Simulation summary

Q: What does PBEsol give for tetragonal B₂NP in #115 (biaxially strained by +1.6% in the (001) plane) (remark: doubtful: the gap is so narrow that the bands may be inverted)?
A: The directionally averaged hole effective mass (harmonic mean) is 0.266 m0.